Crystal; Space group; System; Functional; Remark; Result
O4 Pd3 Sr1; Pm-3n; neutral Sr vacancy, 32-atom supercell; vdW-DF-cx; -; density of states within about 0.4 eV of the Fermi energy 0.524 states/eV per atom
Ba1 In4; I4/mmm; neutral native In interstitial, 25-atom supercell; PBE+D3; -; density of states within about 0.4 eV of the Fermi energy 0.358 states/eV per atom
A15 Ti3Ir; Pm-3n; -; LAK; doubtful: the average over energy may be far from the value at the Fermi level itself, and can even change the other way; density of states within about 0.4 eV of the Fermi energy 1.146 states/eV per atom
O6 Pb2 Ru1 Sn1; I4/m; -; DFT (PBE); -; "density of states within about 0.4 eV of the Fermi energy 0.369 states/eV per atom; spin polarisation near the Fermi level -69.87 %; largest atomic spin magnetic moment 1.357 Bohr magnetons"
Cl6 Tl2 W1; Fm-3m; neutral W on the Tl site, 36-atom supercell; DFT-LDA; -; density of states within about 0.4 eV of the Fermi energy 0.695 states/eV per atom
Mo2 N3 Zr1; Cmc21; -; WC; -; density of states within about 0.4 eV of the Fermi energy 0.316 states/eV per atom
Ce1 Ge2 Lu1 Mg1; Cmmm; Si dopant on a Ge site (next to 4 Ce, 1 Ge, 2 Lu and 2 Mg), 12.5% Si substitution; DFT (PBEsol); doubtful; "density of states within about 0.4 eV of the Fermi energy 1.282 states/eV per atom; spin polarisation near the Fermi level 40.43 %"
Ge2 S4 Se3 Sn2 Te1; -; two-dimensional (2D) nanosheet; PBE+D3(BJ); -; density of states within about 0.4 eV of the Fermi energy 0.160 states/eV per atom
Al1 Ba1 Ge1; P-6m2; -; TPSS; -; density of states within about 0.4 eV of the Fermi energy 0.519 states/eV per atom
ordered Si3.5Ge1.5C2; R3m; P dopant on a C site (site 4 of 4), 25% P substitution; PBE+D3(BJ); -; density of states within about 0.4 eV of the Fermi energy 0.273 states/eV per atom
CaMg14Nb; P-6m2; -; r2SCAN meta-GGA; -; density of states within about 0.4 eV of the Fermi energy 0.538 states/eV per atom
Ag1 Au2; Immm; Ga dopant on an Au site, 10% Ga substitution; DFT (PBEsol); -; density of states within about 0.4 eV of the Fermi energy 0.274 states/eV per atom
Au1 La1 Sn1; P63mc; Li dopant on an Au site, 8.33% Li doping, +1.2% biaxial strain in the (0001) plane; DFT (PBEsol); -; density of states within about 0.4 eV of the Fermi energy 0.222 states/eV per atom
Ag5 O6 Pb2; P-31m; -; LAK; -; density of states within about 0.4 eV of the Fermi energy 0.103 states/eV per atom
Co6 Ta1 W1; P-6m2; Ni dopant on a Co site (site 2 of 2), 16.7% Ni doping, +0.75% biaxial strain in the (0001) plane; PBE+SOC; -; density of states within about 0.4 eV of the Fermi energy 0.844 states/eV per atom
Co4 Cu3; P3m1; Ni dopant on a Cu site (site 5 of 6), 16.7% Ni substitution; r2SCAN meta-GGA; -; "density of states within about 0.4 eV of the Fermi energy 0.650 states/eV per atom; spin polarisation near the Fermi level -57.01 %; total magnetic moment per cell 14.76 Bohr magnetons; largest atomic spin magnetic moment 1.924 Bohr magnetons"
S5 Se3 Sn1 Ta1 W2; P3m1; -; RPBE; -; density of states within about 0.4 eV of the Fermi energy 0.318 states/eV per atom
C1 Ge1 Sn2; P-4m2; -; DFT (PBEsol); -; density of states within about 0.4 eV of the Fermi energy 0.200 states/eV per atom
PtSe; P42/mmc; As substituting for Se, 1 in 16; DFT (PBEsol); -; density of states within about 0.4 eV of the Fermi energy 0.421 states/eV per atom
S4 Ta1 W1; Pmma; -; PBE+rVV10L; -; density of states within about 0.4 eV of the Fermi energy 0.405 states/eV per atom
C2 La1 Ru3; P6/mmm; -; DFT (PBEsol); -; density of states within about 0.4 eV of the Fermi energy 0.419 states/eV per atom
Cu1 O2 Zn1; P3m1; neutral Li in an interstitial position, 36-atom supercell; DFT-LDA; -; density of states within about 0.4 eV of the Fermi energy 0.604 states/eV per atom
Ir1 O4 Ti1; Cmmm; -; DFT-LDA; -; density of states within about 0.4 eV of the Fermi energy 0.362 states/eV per atom
MgY2; R32; -; r²SCAN+rVV10; -; density of states within about 0.4 eV of the Fermi energy 1.218 states/eV per atom
double perovskite Ba2LiOsO6; -; Sr dopant on a Ba site, 25% Sr substitution; DFT (PBEsol); doubtful; density of states within about 0.4 eV of the Fermi energy 0.391 states/eV per atom
H1 V2; I41/amd; -; DFT (PBE); -; density of states within about 0.4 eV of the Fermi energy 0.691 states/eV per atom
SnGe3; P3m1; neutral Ge vacancy (next to 4 Ge), 36-atom cell; DFT (PBEsol); -; density of states within about 0.4 eV of the Fermi energy 0.196 states/eV per atom
HfTi5N6; P-1; -; r2SCAN meta-GGA; -; density of states within about 0.4 eV of the Fermi energy 0.395 states/eV per atom
MoSi3C4; P3m1; -; r2SCAN meta-GGA; -; density of states within about 0.4 eV of the Fermi energy 0.216 states/eV per atom
Ge2 Mo1 Si2 W1; Amm2; Hf dopant on a W site, 25% Hf substitution; DFT (PBEsol); -; density of states within about 0.4 eV of the Fermi energy 0.245 states/eV per atom
HfZr3; P63/mmc; -; DFT (PBEsol); -; density of states within about 0.4 eV of the Fermi energy 1.012 states/eV per atom
RuNiAl2; Fm-3m; -; rev-vdW-DF2; -; density of states within about 0.4 eV of the Fermi energy 0.379 states/eV per atom